Relaxed structures from a DFT study of an O vacancy holding one H in amorphous In-Si oxide (In:Si = 5:1)

They can include metastable forms and reference structures, such as a clean host or a free molecule. Learned potentials proposed many of the starting structures, and made any amorphous part.

A periodic cell (HIn50O94Si10, charge +1), relaxed in r2SCAN:
155
Lattice="12.8257 0 0 0 12.8257 0 0 0 12.8257" pbc="T T T"
O 5.054 0.562 0.087
In 9.963 5.618 0.11
Si 4.209 1.903 0.193
O 4.574 7.778 0.234
In 3.274 9.711 0.212
O 12.488 3.625 0.317
O 7.992 6.332 0.254
In 12.59 7.911 0.258
In 6.541 4.841 0.548
In 10.338 12.339 0.46
O 10.816 1.456 0.846
O 2.718 1.688 0.819
O 10.488 7.734 0.839
In 6.921 11.05 0.782
O 4.934 3.108 1.112
O 0.516 6.115 1.18
O 2.406 11.343 1.189
O 2.981 5.009 1.499
In 8.124 7.996 1.595
O 0.548 0.483 1.863
O 10.402 4.657 2.136
O 0.011 9.078 2.056
In 11.609 2.736 2.231
Si 4.096 4.067 2.186
In 0.181 11.281 2.177
O 3.257 9.101 2.279
O 8.243 9.988 2.323
O 5.626 11.049 2.327
O 10.922 11.533 2.285
O 7.731 4.553 2.364
In 4.452 7.367 2.413
O 5.233 5.189 2.613
In 1.895 1.712 2.844
O 6.356 7.919 2.785
O 0.631 3.41 2.892
In 11.109 7.873 2.9
Si 9.132 5.164 3.009
In 1.387 5.337 2.979
O 9.225 6.803 3.006
In 3.669 11.2 2.984
O 3.565 3.119 3.382
In 1.556 8.679 3.484
O 12.695 6.814 3.744
O 2.86 6.858 3.72
In 9.555 11.001 3.694
In 6.556 9.787 3.827
O 1.532 10.894 3.794
O 10.547 2.109 3.863
O 3.37 0.282 3.961
In 6.629 4.729 4.202
O 10.559 9.245 4.323
O 8.793 4.83 4.577
O 4.63 10.153 4.691
O 7.698 11.335 4.66
O 1.056 1.421 4.771
In 4.338 1.848 5.083
O 1.555 4.984 5.121
O 7.72 8.348 5.243
In 1.67 12.394 5.297
Si 10.885 2.453 5.369
O 5.741 3.359 5.434
O 11.874 3.772 5.527
O 1.561 8.539 5.504
In 12.48 5.864 5.582
O 10.11 11.935 5.567
O 6.212 6.074 5.778
In 1.072 3.099 5.947
In 2.618 6.744 5.915
In 9.784 8.546 6.09
O 11.621 1.203 6.153
O 12.726 11.585 6.193
O 9.581 2.867 6.257
O 10.713 6.644 6.313
Si 7.038 7.375 6.33
O 5.149 0.456 6.389
In 4.632 11.25 6.378
Si 11.364 12.455 6.437
O 2.984 2.516 6.553
In 9.412 4.993 6.606
In 8.173 11.784 6.584
In 0.765 9.712 6.929
O 2.586 11.35 6.889
O 0.757 6.581 7.211
H 3.402 8.14 7.217
In 5.516 4.371 7.277
O 8.313 6.841 7.268
O 3.625 5.576 7.366
O 6.114 8.175 7.388
O 11.637 9.029 7.409
O 8.861 9.915 7.401
O 6.293 11.21 7.636
O 7.83 4.218 7.832
O 8.046 0.574 7.894
O 0.506 3.726 7.974
O 10.919 12.272 8.001
In 8.971 2.39 8.18
In 5.964 0.594 8.351
O 10.951 4.922 8.365
In 3.045 1.919 8.499
In 11.635 7.058 8.493
In 4.464 7.384 8.566
O 1.222 0.657 8.709
O 11.086 2.273 8.679
O 5.218 2.69 8.652
In 1.8 5.428 8.731
Si 11.924 3.677 8.832
In 7.038 9.608 8.771
In 10.507 10.28 8.778
O 1.59 9.735 8.856
O 5.689 5.573 9.104
In 2.233 11.692 9.126
O 3.975 0.112 9.164
In 7.726 6.068 9.189
In 12.094 0.497 9.524
O 2.772 3.731 9.585
O 10.381 8.322 9.7
O 5.114 9.067 9.746
O 0.348 6.624 9.783
O 8.634 10.713 9.947
O 12.136 11.206 10.047
O 3.043 6.821 10.055
O 8.545 2.253 10.22
O 7.545 7.947 10.169
In 1.45 8.282 10.294
O 6.465 12.775 10.273
O 12.373 3.603 10.406
In 5.045 3.899 10.446
O 8.812 5.019 10.511
In 8.465 12.777 10.701
O 10.525 0.477 11.045
In 1.624 3.004 11.191
Si 8.433 3.579 11.156
In 9.149 9.003 11.242
In 4.7 12.242 11.198
O 2.644 11.617 11.251
O 0.5 1.292 11.426
O 12.629 9.121 11.427
O 3.83 2.479 11.533
Si 11.997 10.601 11.547
In 5.905 8.497 11.581
O 6.905 3.554 11.73
In 11.287 2.346 11.874
O 1.557 4.96 11.91
O 4.965 5.291 12.012
O 11.805 5.986 12.053
O 10.468 10.438 12.084
In 3.189 6.304 12.231
O 9.561 3.57 12.344
O 5.171 10.466 12.292
O 1.974 8.114 12.375
O 7.604 9.157 12.661
O 12.629 11.525 12.725
In 1.535 0.013 12.777
Si 0.159 5.105 12.76
O 8.3 12.319 12.774

A periodic cell (HIn50O94Si10, charge +1), relaxed in HSE06:
155
Lattice="12.8257 0 0 0 12.8257 0 0 0 12.8257" pbc="T T T"
O 5.085 0.616 0.043
In 9.987 5.61 0.14
Si 4.208 1.927 0.195
O 4.585 7.773 0.222
In 3.307 9.688 0.231
O 12.453 3.661 0.32
O 8.018 6.306 0.282
In 12.598 7.923 0.288
In 6.55 4.828 0.537
In 10.351 12.349 0.476
O 2.744 1.656 0.843
In 6.948 11.026 0.786
O 10.837 1.462 0.851
O 10.528 7.708 0.896
O 4.931 3.13 1.12
O 0.524 6.128 1.177
O 2.443 11.324 1.165
O 2.976 5.018 1.528
In 8.117 7.982 1.603
O 0.589 0.44 1.866
O 10.359 4.645 2.139
O 0.041 9.065 2.095
In 11.584 2.763 2.237
Si 4.088 4.074 2.203
In 0.184 11.265 2.174
O 3.297 9.104 2.29
O 8.248 9.972 2.316
O 5.649 11.077 2.316
O 10.928 11.53 2.29
O 7.695 4.54 2.374
In 4.449 7.352 2.418
O 5.214 5.195 2.648
In 1.886 1.711 2.842
O 6.339 7.951 2.766
O 0.623 3.401 2.861
In 11.112 7.835 2.93
Si 9.092 5.156 3.012
In 1.368 5.333 2.981
O 9.201 6.788 3.009
In 3.694 11.229 2.963
O 3.565 3.104 3.383
In 1.605 8.715 3.497
O 2.841 6.878 3.723
In 9.568 10.973 3.69
O 12.651 6.741 3.758
In 6.554 9.802 3.814
O 1.552 10.905 3.775
O 10.543 2.119 3.866
O 3.38 0.279 3.969
In 6.609 4.708 4.217
O 10.536 9.211 4.324
O 8.764 4.82 4.579
O 4.649 10.201 4.678
O 7.725 11.314 4.652
O 1.086 1.419 4.778
In 4.327 1.844 5.091
O 1.55 4.971 5.11
O 7.711 8.339 5.251
In 1.677 12.385 5.283
Si 10.893 2.447 5.37
O 5.713 3.362 5.448
O 11.9 3.746 5.52
O 1.547 8.545 5.51
In 12.459 5.829 5.597
O 10.122 11.903 5.569
O 6.21 6.066 5.778
In 1.088 3.095 5.949
In 2.585 6.732 5.909
O 11.614 1.182 6.135
In 9.77 8.534 6.094
O 12.739 11.575 6.184
O 9.607 2.884 6.268
O 10.695 6.633 6.324
Si 7.027 7.367 6.33
O 5.16 0.467 6.388
In 4.636 11.278 6.366
Si 11.373 12.436 6.428
O 2.98 2.497 6.566
In 9.386 4.995 6.606
In 8.177 11.777 6.572
In 0.759 9.707 6.941
O 2.602 11.372 6.885
O 0.75 6.556 7.193
H 3.37 8.142 7.237
In 5.5 4.371 7.284
O 8.294 6.833 7.275
O 3.611 5.583 7.354
O 6.102 8.164 7.386
O 11.639 9.017 7.414
O 8.864 9.912 7.397
O 6.299 11.203 7.614
O 8.029 0.597 7.829
O 7.823 4.209 7.819
O 0.501 3.726 7.967
O 10.943 12.256 7.994
In 8.967 2.39 8.173
In 5.972 0.601 8.342
O 10.96 4.923 8.365
In 3.045 1.922 8.507
In 11.617 7.054 8.499
In 4.447 7.389 8.557
O 11.085 2.269 8.679
O 5.212 2.702 8.666
In 1.794 5.432 8.72
In 7.028 9.605 8.75
O 1.22 0.657 8.751
Si 11.923 3.672 8.828
In 10.508 10.275 8.768
O 1.578 9.762 8.866
O 5.673 5.572 9.099
In 2.253 11.709 9.123
O 3.988 0.131 9.152
In 7.697 6.075 9.183
In 12.086 0.49 9.53
O 2.75 3.728 9.574
O 10.387 8.34 9.705
O 5.125 9.053 9.741
O 0.355 6.651 9.751
O 8.634 10.726 9.934
O 3.03 6.828 10.044
O 12.1 11.2 10.063
O 8.536 2.25 10.207
O 7.545 7.96 10.155
In 1.44 8.295 10.294
O 6.479 12.763 10.252
O 12.373 3.596 10.399
In 5.046 3.899 10.453
O 8.783 5.014 10.473
In 8.464 12.775 10.727
O 10.522 0.492 11.048
Si 8.434 3.583 11.135
In 1.61 3.019 11.177
In 9.134 9.033 11.212
O 2.667 11.679 11.232
In 4.717 12.261 11.202
O 0.508 1.313 11.459
O 12.637 9.126 11.46
O 3.802 2.529 11.555
In 5.908 8.518 11.573
Si 11.983 10.596 11.561
O 6.912 3.557 11.724
In 11.298 2.35 11.88
O 1.559 4.963 11.921
O 4.967 5.287 12.016
O 11.807 6.008 12.059
O 10.461 10.428 12.104
In 3.197 6.314 12.201
O 9.575 3.584 12.307
O 5.182 10.474 12.287
O 2 8.127 12.357
O 7.612 9.137 12.655
O 12.624 11.525 12.728
In 1.549 0.005 12.779
Si 0.158 5.124 12.759
O 8.318 12.303 12.785

A periodic cell (HIn50O94Si10, net moment 1 μB), relaxed in r2SCAN:
155
Lattice="12.8257 0 0 0 12.8257 0 0 0 12.8257" pbc="T T T"
Si 4.191 1.931 0.145
In 9.968 5.644 0.164
O 8.02 6.412 0.198
O 4.585 7.823 0.249
O 12.499 3.632 0.293
In 3.222 9.763 0.256
In 6.576 4.884 0.422
In 12.551 7.976 0.528
In 10.313 12.38 0.518
O 10.761 1.515 0.792
O 2.735 1.672 0.824
In 6.914 11.133 0.758
O 4.941 3.119 1.054
O 0.503 6.09 1.222
O 10.506 7.675 1.152
O 2.37 11.431 1.204
O 2.992 4.981 1.433
In 8.198 8.04 1.613
O 0.502 0.603 1.904
Si 4.135 4.089 2.134
O 7.723 4.326 2.12
O 10.442 4.604 2.066
In 11.803 2.554 2.202
O 0.083 9.202 2.177
In 0.204 11.344 2.22
O 3.277 9.176 2.331
O 8.269 10.07 2.291
O 5.619 11.158 2.292
In 4.532 7.476 2.382
O 10.95 11.648 2.356
O 5.272 5.222 2.552
O 6.41 8.037 2.771
In 2.011 1.66 2.894
O 0.747 3.376 2.935
Si 9.078 4.936 2.861
In 1.42 5.319 2.977
O 8.969 6.572 2.982
In 3.667 11.242 3.003
In 10.919 7.484 3.279
O 3.634 3.182 3.375
O 2.928 6.81 3.547
In 1.564 8.695 3.572
In 9.606 10.973 3.724
O 10.696 2.041 3.843
O 0.032 6.865 3.783
In 6.585 9.933 3.77
O 1.579 10.938 3.838
O 3.478 0.327 3.906
In 6.659 4.553 4.037
O 8.765 4.397 4.356
O 10.376 9.14 4.373
O 7.731 11.445 4.635
O 4.678 10.208 4.679
O 1.219 1.357 4.856
In 4.399 1.822 5.065
O 1.626 5.041 5.212
O 5.958 3.16 5.324
O 10.521 6.488 5.341
O 7.531 8.523 5.315
Si 11.007 2.404 5.351
O 12.044 3.685 5.487
In 1.602 12.275 5.454
In 12.473 5.802 5.601
In 3.077 6.561 5.644
O 1.931 8.429 5.574
O 10.141 11.889 5.605
O 6.854 5.922 5.689
In 1.202 3.092 5.944
Si 6.479 7.485 5.929
O 11.682 1.13 6.152
O 9.724 2.905 6.228
H 4.41 5.191 6.213
In 9.65 8.412 6.178
In 9.278 5.057 6.326
In 4.707 11.334 6.339
O 12.72 11.458 6.294
O 5.269 0.501 6.4
Si 11.409 12.384 6.472
O 3.126 2.606 6.577
In 8.205 11.808 6.581
O 2.756 11.448 6.962
In 0.687 8.892 7.11
In 5.757 4.192 7.179
O 0.211 6.754 7.303
O 11.444 8.912 7.436
O 8.825 9.929 7.433
O 6.261 7.795 7.525
O 9.209 6.85 7.638
O 6.326 11.194 7.627
O 7.855 4.229 7.702
O 2.988 6.763 7.671
O 8.092 0.609 7.889
O 0.576 3.816 7.945
O 10.92 12.269 8.039
In 9.082 2.422 8.109
O 10.967 4.853 8.266
In 6.01 0.598 8.376
In 3.079 1.935 8.511
O 11.195 2.241 8.635
O 1.258 0.653 8.693
O 5.263 2.671 8.652
In 11.286 6.954 8.715
In 7.085 9.607 8.739
Si 11.972 3.674 8.767
In 1.632 5.612 8.78
In 10.514 10.292 8.788
In 4.524 7.34 8.877
O 1.585 9.614 8.87
O 5.661 5.503 8.997
In 7.724 6.197 8.979
In 2.23 11.626 9.044
O 3.988 0.126 9.18
In 12.136 0.472 9.535
O 2.792 3.859 9.501
O 5.122 9.152 9.714
O 0.246 6.743 9.846
O 10.454 8.461 9.934
O 8.643 10.772 9.955
O 8.578 2.316 10.121
O 12.137 11.18 10.113
O 7.501 7.998 10.17
O 8.721 5.095 10.346
O 3.03 6.915 10.31
O 6.484 12.758 10.281
O 12.387 3.668 10.356
In 5.022 3.943 10.404
In 1.386 8.327 10.49
In 8.493 0.016 10.672
O 10.539 0.531 11.006
Si 8.421 3.667 11.021
In 1.609 3.093 11.108
O 2.598 11.588 11.213
In 4.667 12.238 11.151
In 9.081 9.12 11.279
O 0.514 1.355 11.393
O 3.769 2.544 11.504
O 6.9 3.58 11.615
In 5.886 8.563 11.599
Si 11.968 10.635 11.635
O 12.626 9.167 11.656
In 11.261 2.405 11.827
O 1.517 5.017 11.893
O 4.976 5.352 11.967
O 11.778 6.05 12.105
O 9.559 3.67 12.203
O 10.439 10.493 12.184
O 5.125 10.495 12.296
In 3.167 6.308 12.365
O 1.942 8.13 12.565
O 7.569 9.217 12.691
In 1.51 0.068 12.752
O 5.049 0.605 12.817
Si 0.132 5.138 12.767
O 12.585 11.635 12.765
O 8.298 12.389 12.754

A periodic cell (HIn50O94Si10, net moment 1 μB), relaxed in HSE06:
155
Lattice="12.8257 0 0 0 12.8257 0 0 0 12.8257" pbc="T T T"
Si 4.184 1.949 0.149
In 9.978 5.624 0.162
O 8.041 6.383 0.216
O 4.608 7.814 0.244
O 12.456 3.671 0.299
In 3.261 9.746 0.279
In 6.581 4.869 0.398
In 10.338 12.373 0.545
In 12.543 7.987 0.557
O 10.798 1.503 0.801
O 2.739 1.665 0.827
In 6.949 11.098 0.771
O 4.927 3.137 1.062
O 0.507 6.109 1.207
O 10.524 7.649 1.199
O 2.413 11.416 1.184
O 2.992 5.011 1.439
In 8.19 8.02 1.613
O 0.543 0.557 1.908
Si 4.119 4.103 2.14
O 7.673 4.31 2.112
O 10.389 4.58 2.055
In 11.757 2.623 2.203
O 0.149 9.209 2.176
In 0.225 11.335 2.225
O 3.316 9.18 2.346
O 8.279 10.04 2.289
O 5.642 11.156 2.282
In 4.533 7.465 2.385
O 10.963 11.617 2.367
O 5.248 5.228 2.583
Si 9.024 4.916 2.845
O 6.401 8.049 2.757
In 1.995 1.67 2.89
O 0.732 3.384 2.898
In 1.407 5.328 2.969
O 8.938 6.547 2.979
In 3.694 11.269 2.991
In 10.885 7.437 3.31
O 3.61 3.191 3.368
O 2.917 6.825 3.552
In 1.604 8.718 3.58
In 9.618 10.938 3.727
O 10.687 2.083 3.846
O -0.001 6.827 3.779
In 6.583 9.928 3.768
O 1.613 10.949 3.834
O 3.491 0.351 3.878
In 6.62 4.538 4.041
O 8.716 4.375 4.337
O 10.356 9.105 4.382
O 7.753 11.414 4.625
O 4.694 10.258 4.677
O 1.26 1.371 4.875
In 4.374 1.818 5.075
O 1.624 5.037 5.202
O 5.912 3.169 5.331
O 10.504 6.464 5.347
O 7.52 8.516 5.322
Si 11.009 2.431 5.353
In 1.6 12.275 5.445
O 12.072 3.683 5.482
In 12.461 5.788 5.597
In 3.055 6.554 5.644
O 1.903 8.414 5.579
O 10.134 11.886 5.601
O 6.865 5.918 5.675
Si 6.472 7.474 5.925
In 1.214 3.101 5.963
O 11.653 1.143 6.141
O 9.749 2.964 6.24
H 4.429 5.22 6.231
In 9.643 8.406 6.194
In 9.207 5.077 6.292
In 4.705 11.351 6.347
O 12.712 11.49 6.253
O 5.253 0.509 6.41
Si 11.401 12.395 6.457
O 3.126 2.609 6.598
In 8.202 11.804 6.565
O 2.76 11.483 6.964
In 0.696 8.833 7.148
In 5.751 4.181 7.193
O 0.192 6.73 7.295
O 11.451 8.903 7.439
O 8.828 9.932 7.432
O 6.249 7.781 7.517
O 9.192 6.843 7.631
O 6.331 11.185 7.615
O 7.841 4.228 7.691
O 2.97 6.756 7.669
O 8.072 0.642 7.807
O 0.566 3.83 7.953
O 10.939 12.263 8.03
In 9.085 2.427 8.095
O 10.973 4.87 8.333
In 6.023 0.608 8.372
In 3.086 1.93 8.52
O 11.194 2.249 8.643
O 1.26 0.65 8.731
O 5.264 2.677 8.663
In 11.285 6.95 8.727
In 7.081 9.597 8.718
Si 11.972 3.68 8.789
In 1.629 5.605 8.789
In 10.521 10.291 8.776
In 4.515 7.319 8.867
O 1.585 9.619 8.878
O 5.662 5.501 9.003
In 7.718 6.202 8.977
In 2.245 11.637 9.047
O 4.008 0.14 9.178
In 12.131 0.469 9.535
O 2.777 3.842 9.502
O 5.13 9.115 9.704
O 0.263 6.771 9.823
O 10.45 8.468 9.923
O 8.652 10.786 9.944
O 8.565 2.311 10.097
O 12.117 11.174 10.122
O 7.509 8.014 10.153
O 8.682 5.089 10.341
O 3.028 6.903 10.302
O 6.503 12.758 10.27
O 12.401 3.648 10.37
In 5.025 3.938 10.407
In 1.395 8.333 10.5
In 8.498 0.005 10.709
O 10.538 0.546 11
Si 8.418 3.655 11.004
In 1.611 3.091 11.113
O 2.62 11.633 11.193
In 4.683 12.259 11.157
In 9.08 9.145 11.253
O 0.524 1.364 11.424
O 3.76 2.573 11.516
O 6.903 3.564 11.611
In 5.89 8.58 11.588
Si 11.965 10.627 11.641
O 12.631 9.162 11.68
In 11.277 2.394 11.835
O 1.516 5.011 11.902
O 4.977 5.339 11.97
O 11.77 6.067 12.103
O 9.57 3.661 12.168
O 10.441 10.488 12.195
O 5.14 10.5 12.286
In 3.176 6.311 12.35
O 1.98 8.148 12.546
O 7.583 9.196 12.679
In 1.523 0.056 12.758
O 5.058 0.641 12.795
Si 0.127 5.156 12.757
O 12.588 11.628 12.764
O 8.324 12.366 12.777

A periodic cell (HIn50O94Si10, charge -1), relaxed in r2SCAN:
155
Lattice="12.8257 0 0 0 12.8257 0 0 0 12.8257" pbc="T T T"
O 5.068 0.684 0.001
Si 4.182 1.993 0.127
O 12.482 3.678 0.234
O 8.027 6.397 0.245
O 4.548 7.822 0.246
In 3.174 9.805 0.218
In 9.991 5.647 0.262
In 6.552 4.901 0.413
In 10.26 12.388 0.534
In 12.5 8.002 0.566
O 10.738 1.526 0.764
O 2.728 1.717 0.798
In 6.921 11.111 0.79
O 4.908 3.228 0.998
O 2.386 11.486 1.219
O 0.442 6.117 1.251
O 10.505 7.618 1.265
O 2.989 5.166 1.399
In 8.147 8.005 1.69
O 0.512 0.662 1.878
Si 4.08 4.191 2.086
O 10.375 4.572 2.132
O 0.116 9.261 2.145
In 11.853 2.447 2.202
O 7.642 4.286 2.152
In 0.203 11.41 2.222
O 3.246 9.195 2.289
O 8.283 10.02 2.32
O 5.637 11.195 2.332
In 4.449 7.464 2.378
O 10.939 11.668 2.377
O 5.241 5.294 2.54
O 6.329 8.053 2.785
In 2.083 1.704 2.884
O 0.74 3.384 2.864
Si 8.993 4.877 2.911
In 1.4 5.332 2.994
In 3.69 11.258 3.045
O 8.899 6.516 3.057
O 3.555 3.275 3.279
In 10.894 7.345 3.386
O 2.847 6.89 3.65
In 1.554 8.77 3.556
O 10.709 1.956 3.828
In 6.532 9.923 3.814
In 9.639 10.885 3.755
O 1.585 11.013 3.821
O 3.538 0.381 3.914
O 0.043 6.862 3.91
In 6.543 4.557 4.069
O 8.647 4.336 4.407
O 10.425 9.057 4.437
O 7.764 11.38 4.582
O 1.105 1.275 4.73
O 4.65 10.24 4.715
In 4.632 1.523 5.25
O 1.598 4.919 5.153
Si 11.029 2.278 5.346
O 7.604 8.378 5.284
O 5.529 3.404 5.383
O 10.539 6.36 5.401
H 5.173 7.704 5.372
O 12.066 3.549 5.505
In 1.682 12.3 5.48
O 2.008 8.805 5.599
In 12.458 5.662 5.747
O 10.099 11.781 5.651
O 6.712 5.821 5.796
In 2.616 6.733 5.752
In 1.275 2.974 5.863
Si 6.51 7.429 5.969
O 11.706 0.988 6.125
O 9.724 2.763 6.205
In 9.584 8.385 6.225
O 6.123 0.649 6.32
O 12.738 11.314 6.254
In 9.285 4.938 6.372
In 7.918 11.858 6.529
Si 11.4 12.255 6.458
O 3.082 2.169 6.558
In 4.231 10.007 6.724
O 0.835 6.816 7.023
In 0.541 9.168 7.008
O 2.819 11.545 7.005
In 5.765 4.221 7.286
O 3.598 5.884 7.339
O 8.77 9.947 7.441
O 11.399 8.735 7.499
O 6.468 7.729 7.587
O 6.114 11.055 7.587
O 7.878 4.093 7.695
O 9.216 6.784 7.677
O 0.664 3.738 7.867
O 11.152 4.88 8.033
O 11.006 12.17 8.042
In 9.04 2.275 8.084
O 8.204 0.378 8.186
In 5.914 0.404 8.35
In 4.412 7.529 8.545
In 3.034 1.938 8.588
O 11.204 2.236 8.562
O 1.221 0.634 8.741
O 5.199 2.647 8.659
Si 12.039 3.637 8.664
In 1.773 5.571 8.652
O 1.472 9.666 8.835
In 7.061 9.657 8.8
In 10.431 10.263 8.803
In 11.097 6.894 8.854
O 5.687 5.521 9.012
In 7.658 6.289 9.015
In 2.23 11.636 9.075
O 3.951 0.14 9.25
In 12.108 0.449 9.536
O 2.758 3.848 9.53
O 0.193 6.681 9.6
O 5.122 9.118 9.771
O 2.937 6.918 10.007
O 10.419 8.468 10.015
O 8.639 10.749 10.011
O 8.636 2.369 10.127
O 8.845 5.147 10.223
O 7.524 8.035 10.238
O 12.064 11.155 10.153
O 12.378 3.686 10.269
O 6.441 12.689 10.283
In 5.024 3.964 10.375
In 1.245 8.285 10.375
In 8.471 0.026 10.576
O 10.524 0.547 10.983
Si 8.479 3.758 10.958
In 1.561 3.144 11.137
In 4.659 12.248 11.217
O 2.588 11.579 11.252
O 0.491 1.392 11.412
In 9.046 9.139 11.361
O 3.754 2.584 11.486
O 6.95 3.713 11.542
In 5.865 8.549 11.621
O 12.581 9.141 11.669
Si 11.941 10.622 11.673
In 11.236 2.425 11.795
O 1.491 5.101 11.869
O 4.962 5.394 11.917
O 11.763 6.112 12.093
O 9.582 3.749 12.175
In 3.173 6.379 12.215
O 5.114 10.508 12.345
O 10.433 10.47 12.28
O 1.957 8.152 12.4
In 1.503 0.095 12.748
O 8.274 12.367 12.71
Si 0.116 5.194 12.761
O 7.529 9.186 12.761
O 12.592 11.631 12.774

A periodic cell (HIn50O94Si10, charge -1), relaxed in HSE06:
155
Lattice="12.8257 0 0 0 12.8257 0 0 0 12.8257" pbc="T T T"
Si 4.171 2.032 0.119
O 12.469 3.719 0.211
O 4.583 7.803 0.23
In 3.171 9.854 0.194
In 9.988 5.614 0.27
O 8.037 6.371 0.262
In 6.556 4.882 0.369
In 12.447 8.012 0.645
In 10.267 12.384 0.587
O 10.779 1.513 0.742
O 2.733 1.726 0.795
In 6.97 11.092 0.82
O 4.882 3.275 0.992
O 0.463 6.15 1.206
O 2.4 11.521 1.209
O 10.491 7.585 1.328
O 3.011 5.261 1.372
In 8.123 7.978 1.701
O 0.535 0.676 1.891
Si 4.066 4.258 2.07
O 7.57 4.267 2.144
O 10.302 4.55 2.122
In 11.889 2.433 2.175
O 0.177 9.292 2.163
In 0.22 11.439 2.217
In 4.436 7.473 2.344
O 3.322 9.263 2.261
O 8.298 9.986 2.33
O 5.706 11.247 2.356
O 10.95 11.638 2.407
O 5.22 5.338 2.575
O 0.748 3.4 2.816
O 6.304 8.082 2.777
In 2.113 1.744 2.879
Si 8.92 4.84 2.9
In 1.384 5.348 2.966
In 3.746 11.352 2.998
O 8.828 6.478 3.071
O 3.503 3.371 3.255
In 10.815 7.254 3.441
In 1.656 8.885 3.529
O 2.792 6.965 3.617
O 3.647 0.48 3.795
O 10.79 1.924 3.807
In 6.52 9.912 3.823
In 9.65 10.822 3.772
O 1.635 11.091 3.797
O 12.765 6.714 3.875
In 6.494 4.577 4.09
O 8.587 4.297 4.398
O 10.347 8.976 4.472
O 7.786 11.313 4.609
O 4.641 10.31 4.691
O 1.22 1.298 4.758
O 1.625 4.926 5.136
In 4.646 1.476 5.27
Si 11.105 2.226 5.326
O 5.543 3.35 5.376
O 10.499 6.29 5.438
H 5.092 7.665 5.434
O 7.509 8.346 5.363
O 12.142 3.49 5.509
In 1.611 12.285 5.5
O 1.918 8.825 5.574
In 12.438 5.604 5.712
In 2.531 6.771 5.715
O 10.101 11.741 5.659
O 6.668 5.789 5.846
In 1.358 3.003 5.888
O 11.763 0.913 6.086
Si 6.425 7.386 6.052
O 9.805 2.702 6.175
O 12.727 11.247 6.24
O 6.127 0.629 6.349
In 9.501 8.342 6.261
In 9.285 4.87 6.366
In 7.923 11.836 6.534
Si 11.405 12.203 6.456
O 3.136 2.19 6.595
In 4.267 10.145 6.688
O 0.732 6.828 6.968
In 0.486 9.095 7.023
O 2.828 11.635 6.994
In 5.925 4.008 7.295
O 3.47 6.158 7.4
O 11.342 8.722 7.512
O 8.748 9.927 7.472
O 7.974 3.919 7.635
O 6.135 11.063 7.59
O 9.156 6.751 7.699
O 6.359 7.712 7.663
O 0.672 3.809 7.855
O 11.042 12.134 8.043
In 9.143 2.189 8.065
O 11.126 4.863 8.059
O 8.236 0.338 8.172
In 5.952 0.387 8.382
O 11.281 2.216 8.537
In 4.176 7.921 8.461
In 3.075 1.893 8.609
In 1.788 5.628 8.647
O 5.225 2.525 8.69
Si 12.061 3.648 8.654
O 1.25 0.602 8.784
In 11.061 6.879 8.847
O 1.458 9.655 8.829
In 7.049 9.668 8.822
In 10.418 10.245 8.814
O 5.767 5.291 8.933
In 7.57 6.323 9.036
In 2.259 11.611 9.084
O 3.976 0.089 9.27
In 12.134 0.424 9.539
O 2.766 3.837 9.487
O 0.183 6.722 9.562
O 5.139 9.239 9.827
O 2.931 7.019 9.996
O 10.41 8.453 10.03
O 8.654 10.75 10.026
O 8.643 2.348 10.095
O 8.761 5.136 10.19
O 12.054 11.128 10.181
O 12.389 3.686 10.258
O 7.499 8.057 10.256
O 6.478 12.657 10.3
In 5.041 3.934 10.357
In 1.196 8.303 10.408
In 8.495 0.024 10.605
O 10.546 0.571 10.944
Si 8.467 3.735 10.921
In 1.565 3.179 11.099
In 4.689 12.248 11.236
O 2.614 11.571 11.264
O 0.521 1.422 11.42
In 9.049 9.146 11.364
O 3.732 2.623 11.485
O 6.956 3.656 11.548
In 5.866 8.593 11.638
O 12.565 9.136 11.745
Si 11.932 10.622 11.706
In 11.253 2.43 11.779
O 1.491 5.135 11.835
O 4.972 5.386 11.876
O 9.601 3.75 12.113
O 11.734 6.134 12.097
In 3.199 6.416 12.164
O 10.428 10.479 12.311
O 2.013 8.209 12.37
O 5.132 10.536 12.399
In 1.511 0.12 12.747
Si 0.114 5.227 12.725
O 8.303 12.364 12.739
O 5.068 0.74 12.793
O 7.549 9.18 12.768
O 12.595 11.646 12.785
